DFT results

Calculations on tetragonal LaCu4Al2 (No. 139) with DFT (r2SCAN) yield a shear modulus of 47 GPa and an elastic modulus (E) of 123 GPa.
With hybrid DFT (HSE06), we obtain for AgV3O8 (P21/m) an enthalpy of formation of -2.10 eV per atom.